At the r2SCAN with HSE06 band edges level, Mg on Al's site in YAl3N4 (Cm) (an ordered alloy, on the 2a site with 4 N neighbours at a mean 1.95 Å) (remark: the host's gap may be too narrow; this method missed its lab check) shows a transition level above valence band (+1/-1) of 0.89 eV and a transition level below conduction band (+1/-1) of 2.82 eV.
According to harmonic transition-state theory on r2SCAN+rVV10//rev-vdW-DF2, the reaction SiN(CH3)2* + H* → HN(CH3)2* + Si* on Si-terminated PtSi(011) (axes b < a < c) (remark: the same calculation in rev-vdW-DF2 missed its lab check on barriers; the saddle is only one stage's, and another may be higher; DFT didn't follow the whole path) has a log10 of the forward rate constant in s⁻¹ (200 °C, per site at unit coverages) of -7.1, a log10 of the forward rate constant in s⁻¹ (300 °C, per site at unit coverages) of -3.3, a log10 of the forward rate constant in s⁻¹ (400 °C, per site at unit coverages) of -0.7 and a log10 of the backward rate constant in s⁻¹ (300 °C, per site at unit coverages) of -0.3.
According to r2SCAN-D4//ωB97X-D3(BJ), gaseous Zr(OiPr)3 (name: triisopropoxozirconium) (remark: not checked against measurements) has a vertical ionization energy of 5.87 eV, an adiabatic ionization energy of 5.59 eV, a vertical electron affinity of 0.11 eV, an adiabatic electron affinity of 0.19 eV and an anion vertical detachment energy of 0.20 eV.
According to RPBE//rev-vdW-DF2, HCOOH adsorbed on Mo(111) (remark: the same calculation in rev-vdW-DF2 missed its lab check) has an adsorption energy (negative if bound) of -0.90 eV and a formation energy (against H2O(g), CH4(g) and H2(g)) of 1.23 eV.